crystal, case, functional, remark, calculated band gap Eg [eV]
rhombohedral barium bismuth oxide, +3.6% shear strain between [0001] and [11-20], HSE06, "doubtful: the cells may differ in a second way, such as a distortion that only some of them made, so their differences needn't come from the stated change", 0.9